Calculated properties

When the etch step (*Si)Si(OH)3 + H2O(g) → *SiH + Si(OH)4(g) (H2O breaking the last Si-Si back bond; once the site has reacted with 2 H2O) on (111) surface of silicon with every outermost atom terminated by a single hydrogen atom (1.15 nm² slab model) is calculated with rev-vdW-DF2//r2SCAN+rVV10 (remark: not checked against measurements), the E<sub>ads</sub> = E(surface + reactant) − E(surface) − E(reactant) is -0.48 eV.
When lithium interstitial migration in β-Ga<sub>2</sub>O<sub>3</sub> [C2/m] (path: the lowest for long-range travel along one line, charge +1) is calculated with r²SCAN (remark: not checked against measurements), the lowest principal value of the migration dipole tensor, P<sub>saddle</sub> − ⟨P<sub>ground</sub>⟩ with the ground state averaged over its orientations (positive when it dilates the lattice) is -1.4 eV, the middle eigenvalue of ΔP = P<sub>saddle</sub> − ⟨P<sub>ground</sub> state⟩, with ⟨ ⟩ the average over orientations (positive for lattice expansion) is -0.6 eV and the largest eigenvalue of ΔP<sub>ij</sub> = P<sub>ij</sub>(saddle) − ⟨P<sub>ij</sub>(ground state)⟩ averaged over orientations (positive for lattice expansion) is 4.3 eV.
We ran rev-vdW-DF2 on the surface reaction SiH<sub>2</sub>CH<sub>3</sub>_ads → CH<sub>3</sub>_ads + SiH<sub>2</sub>_ads over Mo(110) and found that its C-Si bond length in the transition state (breaking bond) is 2.35 Å, its TS imaginary mode frequency with a frozen slab (absolute value) is 205 1/cm, its net Bader charge on the adsorbate in the activated complex is -0.64 e and its E<sub>ZPE</sub>(TS) − E<sub>ZPE</sub>(IS) is -0.03 eV.
We ran PBE0-D3(BJ) on gaseous InHCl2 and found that its d_In-H (central atom-ligand bond) is 1.695 Å, its d_In-Cl (central atom-ligand bond) is 2.314 Å, its intrinsic atomic orbital (IAO) charge of the central In atom is 0.91 e and its QTAIM atomic charge q(In) at the central atom is 1.44 e.
When the reaction HfCp(NMe2)3 → Hf(C5H5)(NMe2)2* + NMe2* (HfCp(NMe2)3 = (cyclopentadienyl)tris(dimethylamido)hafnium) at a full inhibitor layer of pyrrole (bound by pyrrole → C4H4N* + ½ H2; 4.0 per nm²), less one molecule per cell, on clean copper (111) surface (slab cell with a surface area of 1.48 nm²) is calculated with optB88-vdW//r2SCAN+rVV10 (remark: not checked against measurements; a surface atom is drawn up, over an unknown barrier; from a constrained structure, not a true saddle; the inhibitors move aside, over an unknown barrier), the transition-state energy referenced to the reactants at infinite separation is 0.12 eV, the activation barrier from the adsorbed state is 1.42 eV and the shift of the transition-state energy by the inhibitor, inhibited less uninhibited surface, each at its best site is 0.52 eV.
We ran r²SCAN on hydrogen interstitial defect in a-In-Zn-O, In/Zn = 2/1 (charge state q = +1, hydroxyl with r(O–In) = 2.19, 2.22, 2.25 Å and r(H···O) = 1.61 Å to the next O) (remark: a learned potential made the glass; this method's wavenumbers just missed their lab check) and found that its harmonic O–H bond-stretching wavenumber is 2766 1/cm, its d(O–H) is 1.012 Å and its net Bader charge of H is 0.63 e.
We ran r²SCAN on a single Al self-diffusion hop by the vacancy mechanism in Al<sub>3</sub>Ti [I4/mmm] (diffusion step of 2.71 Å between crystallographically equivalent Al sites, Wyckoff position 4d, displacement -0.5, -0.5, 0 in lattice coordinates, Strukturbericht D0_22) (remark: not checked against measurements) and found that its migration barrier is 0.64 eV.
We ran dielectric-dependent range-separated hybrid r2SCAN on interstitial Te inside the layer in free-standing monolayer GaTe and found that its ground-state charge for electron chemical potential at midgap is 0.00 e, its highest accessible stable charge state q is 1 e and its most negative stable charge state is -2 e.
We ran optB88-vdW//PBE0-D3(BJ) on the gas-phase reaction cyclo[C(CHCH2)CHCHCHCHCH] → cyclo[C(CHCH)CHCHCHCHCH] + H (remark: not checked against measurements) and found that its enthalpy change for the reaction at 298 K is 454.5 kJ/mol.
When the tetragonal (P42/nmc) phase of Hf<sub>0.5</sub>Zr<sub>0.5</sub>O<sub>2</sub> doped with Sc on 6.25% of cation sites, with 1.56% of the O sites vacant for charge compensation (in-plane lattice fixed to the polar phase's (111) plane at -3% biaxial strain, most stable orientation of this phase, one Hf<sub>15</sub>Zr<sub>15</sub>Sc<sub>2</sub>O<sub>63</sub> special quasirandom structure) is calculated with PBEsol (remark: not checked against measurements; the tetragonal cell is distorted, and is tetragonal only on average), the mean high-frequency relative permittivity is 5.13.
When YAlSi [Cmcm] (r2SCAN-relaxed structure, a < c < b) is calculated with r²SCAN, the ballistic conductance per unit area across the (001) plane is 0.370 ×10¹⁵ S/m², the ballistic conductance per unit area across the (100) plane is 0.501 ×10¹⁵ S/m², the ballistic conductance per unit area across the (010) plane is 0.262 ×10¹⁵ S/m², the ballistic conductance per unit area across the (110) plane is 0.476 ×10¹⁵ S/m², the ballistic conductance per unit area across the (101) plane is 0.451 ×10¹⁵ S/m² and the ballistic conductance per unit area across the (011) plane is 0.357 ×10¹⁵ S/m².
When polar orthorhombic (Pca21) Hf0.5Zr0.5O2 with S on 6.25% of the anion sites (fully relaxed (zero stress), one Hf<sub>16</sub>Zr<sub>16</sub>O<sub>60</sub>S<sub>4</sub> SQS realization, single ferroelectric domain, Voigt axes 1 ∥ long lattice vector and 3 ∥ P counted from fluorite) is calculated with LDA (remark: not checked against measurements), the piezoelectric coefficient e<sub>33</sub> is -2.03 C/m2, the piezoelectric coefficient e<sub>31</sub> is -0.75 C/m2, the piezoelectric coefficient e<sub>32</sub> is -1.35 C/m2, the piezoelectric coefficient e<sub>15</sub> is -0.03 C/m2 and the piezoelectric coefficient e<sub>24</sub> is 0.73 C/m2.
When the Te–Re pair (neutral atoms, isolated) (lowest electronic state found, relative to the separated-atom limit) is calculated with scalar-relativistic LDA (remark: not checked against measurements; lacks spin-orbit coupling, which matters here), the interatomic potential energy U(r) at r = 1.1 Å is 194.1 eV, the interatomic potential energy U(r) at r = 1.2 Å is 125.8 eV, the interatomic potential energy U(r) at r = 1.3 Å is 81.90 eV, the interatomic potential energy U(r) at r = 1.4 Å is 52.94 eV, the interatomic potential energy U(r) at r = 1.5 Å is 33.42 eV and the interatomic potential energy U(r) at r = 1.6 Å is 19.90 eV.
When gaseous RuO2H2 (name: dihydridodioxoruthenium) is calculated with binary-encounter-Bethe (BEB) theory on Hartree-Fock orbitals with an ωB97M-V threshold (remark: not checked against measurements; its ionization threshold is unsure; Hartree-Fock's electronic state may differ from DFT's), the maximum total ionisation cross section by electron impact is 7.32 Å² and the peak position of the electron-impact ionization cross section is 94 eV.
We ran HSE06 on Ge dangling bond with two Ge and one O back bonds near the Ge(001)/GeO<sub>2</sub> interface (0.9 Å into the Ge from interface 1, total charge 0, reaction: Ge-H + H2O → Ge-OH + H2) (remark: one path at one site in one model; an end point may not be fully relaxed; more than one step, with one saddle converged; the path dips below its start; not checked against measurements) and found that its barrier for the forward reaction is 0.99 eV.
When GaEt3 adsorbed on bare NiSi(010), in the setting Pnma, whose b is the shortest axis (0.89 intact molecules per nm²) is calculated with r2SCAN+rVV10 (remark: not checked against measurements; partly dissociated, with a bond stretched by over 18%; the thin slab distorts; the surface is metastable, as it has a lower form; at best metastable, as a reacted form is lower in r2SCAN+rVV10), the electronic adsorption energy ΔE<sub>ads</sub>, exothermic negative is -1.59 eV.